DFT results

formula; case; theory; remark; result
clean W(110) surface; "reaction Hf(NMe2)4 → Hf(NMe2)3* + NMe2* (Hf(NMe2)4 = tetrakis(dimethylamido)hafnium) at a full inhibitor layer of acetone (bound by acetone → C3H5O* + ½ H2; 4.7 per nm²), 1.48 nm² cell, gas at 10 Pa"; transition-state theory on r²SCAN+rVV10; "not checked against measurements; a structure isn't fully relaxed; from a constrained structure, not a true saddle; with estimated vibrations"; "log10 of the forward prefactor in s⁻¹ at 250 °C, with the adsorbed state as the initial state 8.2; log10 of the first-order rate constant for reaction of the adsorbed species, in s⁻¹, at 250 °C -25.0"
clean Mo(110) surface; "Mo(CO)6 adsorbed on a full inhibitor layer of 3-hexyne (bound by hexyne → C6H9* + ½ H2; 3.3 per nm²), less one molecule per cell,, 1.54 nm² cell"; optB88-vdW//r²SCAN+rVV10; not checked against measurements; E_ads of the molecule (negative = bound) -0.59 eV
Si(100)-(2×1), with one H on each dimer atom, carrying the product of Ru(PhEt)(Et-chd) → Ru(PhEt)* + Et-chd; H2 adsorbed, 1.18 nm² cell; HSE06-D3(BJ)//r²SCAN+rVV10; "not checked against measurements; the precursor's own reaction is doubtful"; E_ads of the molecule (negative = bound) -0.12 eV
amorphous HfO₂ film surface with an areal OH density of 6.7/nm²; "tetraisopropoxohafnium adsorbed on a full inhibitor layer of aniline (bound by aniline + OH* → C6H6N* + H2O; 4.2 per nm²), 1.19 nm² cell"; transition-state theory on HSE06-D3(BJ)//r²SCAN+rVV10; "not checked against measurements; crowded by its periodic images; one patch of a glass that a learned potential made; with estimated vibrations"; "Arrhenius desorption activation energy of the intact molecule at 250 °C 0.94 eV; log10[k_des,mol (s⁻¹)] at 150 °C 8.7; log10[k_des,mol (s⁻¹)] at 250 °C 10.9; log10[k_des,mol (s⁻¹)] at 350 °C 12.3"
clean Cu(111) surface; "reaction [C2H4S2]H* + Ru(EtCp)2 → [C2H4S2]Ru(EtCp)* + EtCpH (Ru(EtCp)2 = bis(ethylcyclopentadienyl)ruthenium) at a full inhibitor layer of 1,2-ethanedithiol (bound by ethanedithiol → C2H5S2* + ½ H2; 6.1 per nm²), 1.48 nm² cell"; r²SCAN+rVV10; not checked against measurements; "ΔETS (vs. separated reactants) 1.04 eV; energy barrier with respect to the adsorbed state 1.78 eV; reaction energy to the adsorbed products, relative to the separated reactants -0.20 eV; energy of the separated products relative to the separated reactants 1.27 eV"
amorphous SiO₂ film surface with an areal OH density of 4.1/nm²; "reaction O-H* + Ru(tmm)(CO)3 → O-Ru(CO)3(tmm·H)* (Ru(tmm)(CO)3 = tricarbonyl(trimethylenemethane)ruthenium) at a full inhibitor layer of phenol (bound by phenol + OH* → C6H5O* + H2O; 4.1 per nm²), less one molecule per cell,, 1.45 nm² cell"; r²SCAN+rVV10; "not checked against measurements; from a constrained structure, not a true saddle; one patch of a glass that a learned potential made; the slab has a lower form"; "ΔETS (vs. separated reactants) 1.17 eV; energy barrier with respect to the adsorbed state 1.80 eV; shift of the transition-state energy by the inhibitor, inhibited less uninhibited surface, each at its best site 1.00 eV"
amorphous MoO3 with 4.1 OH per nm² (a model of molybdenum's native oxide), carrying the product of Ru(dmbd)(CO)3 → Ru(dmbd)(CO)2* + CO; reaction Ru(dmbd)(CO)2* + H2 → Ru(dmbd)(CO)2(H2) (which leaves the surface), 1.46 nm² cell, gas at 10 Pa; transition-state theory on rev-vdW-DF2//r²SCAN+rVV10; "not checked against measurements; a lower path may exist; a spin crossing wasn't calculated; a structure isn't fully relaxed; its electronic state is in doubt; no saddle was found; one patch of a glass that a learned potential made; the precursor's own reaction is doubtful"; "log10(r_net / s⁻¹) per site at 150 °C, competing reactions neglected -6.9; log10(r_net / s⁻¹) per site at 250 °C, competing reactions neglected -4.1; log10(r_net / s⁻¹) per site at 350 °C, competing reactions neglected -2.3; log10(r_net / s⁻¹) per site at 450 °C, competing reactions neglected -1.0"
clean TiN(100) surface; "reaction Ru(tmm)(CO)3 → Ru(tmm)(CO)2* + CO* (Ru(tmm)(CO)3 = tricarbonyl(trimethylenemethane)ruthenium) at a full inhibitor layer of acetone (bound by acetone → C3H5O* + ½ H2; 3.4 per nm²), 1.78 nm² cell, gas at 10 Pa"; transition-state theory on r²SCAN+rVV10; "not checked against measurements; from a constrained structure, not a true saddle; its electronic state is in doubt; other bonds change too; with estimated vibrations"; log10 of the backward rate constant (s⁻¹) at 250 °C 7.2
clean Ru(0001) surface; dimethylbis(methylcyclopentadienyl)hafnium adsorbed, 1.57 nm² cell; rev-vdW-DF2//r²SCAN+rVV10; "this method missed its lab check on desorption; the adsorbed molecule has a nearly broken bond"; E_ads of the molecule (negative = bound) -2.42 eV
amorphous Al2O3 with 7.2 F per nm²; "tricarbonyl(trimethylenemethane)ruthenium adsorbed on a full inhibitor layer of (dimethylamino)trimethylsilane (bound by SiMe3(NMe2) → SiMe3(NMe2)*; 0.9 per nm²), 1.11 nm² cell, gas at 10 Pa"; transition-state theory on ωB97M-V//r²SCAN+rVV10; "not checked against measurements; one patch of a glass that a learned potential made; the slab has a lower form; with estimated vibrations"; log10(equilibrium coverage) of the molecularly adsorbed species at 250 °C, as a fraction of sites and with reactions neglected -5.4
amorphous Ta2O5 with 4.7 OH per nm²; reaction O-H* + MoCp2H2 → O-MoH(C5H5)2* + H2 (MoCp2H2 = bis(cyclopentadienyl)dihydridomolybdenum), 1.27 nm² cell, gas at 10 Pa; transition-state theory on rev-vdW-DF2//r²SCAN+rVV10; "this method missed its lab check on sticking probabilities; a lower path may exist; a structure isn't fully relaxed; one patch of a glass that a learned potential made; the slab has a lower form"; "log10(r_net / s⁻¹) per site at 150 °C, competing reactions neglected -3.6; log10(r_net / s⁻¹) per site at 250 °C, competing reactions neglected -3.1; log10(r_net / s⁻¹) per site at 350 °C, competing reactions neglected -2.7; log10(r_net / s⁻¹) per site at 450 °C, competing reactions neglected -2.4"